Calculated properties

r2SCAN run on Ni3InGa2 (P6/mmm) finished: resistivity at 300 K = 9.4 μΩ cm
r2SCAN run on Nb2Ti2C3Cl2 (P-3m1) finished: resistivity at 300 K = 85.2 μΩ cm
r2SCAN run on ErHg3 (P63/mmc) finished: resistivity at 300 K = 24.8 μΩ cm
r2SCAN run on RuSc6N4 (I4/mmm) finished: resistivity at 300 K = 24.0 μΩ cm
r2SCAN run on Ir6Sn5Bi (P-62m) finished: resistivity at 300 K = 12.9 μΩ cm
r2SCAN run on Co2LuSi2 (I4/mmm) finished: resistivity at 300 K = 11.8 μΩ cm
r2SCAN run on Tl3GeO6 (Cmc21) finished: resistivity at 300 K = 70.9 μΩ cm
PBEsol run on GeAsTe3 (P21/m) finished: resistivity at 300 K = 89.9 μΩ cm
r2SCAN run on CeMg2Si2-type Pd2BaAs2 finished: resistivity at 300 K = 28.2 μΩ cm
PBEsol run on DySb (dysprosium antimonide) (Fm-3m) finished: resistivity at 300 K = 18.1 μΩ cm
r2SCAN run on Cu7Ni2Te12 (P-31m) finished: resistivity at 300 K = 80.9 μΩ cm
PBEsol run on AlBe16Pd4Li3 (P-43m) finished: resistivity at 300 K = 13.6 μΩ cm
PBEsol run on rock-salt hafnium mononitride finished: resistivity at 300 K = 11.0 μΩ cm [measured: resistivity = 33 μΩ cm (rock-salt, bulk, approximate)]
r2SCAN run on TbGaAl (P-6m2) finished: resistivity at 300 K = 25.3 μΩ cm
r2SCAN run on Sc3HfAs4 (Pm-3m) finished: resistivity at 300 K = 18.9 μΩ cm
r2SCAN run on Ir3Sn2Bi (P-62m) finished: resistivity at 300 K = 11.6 μΩ cm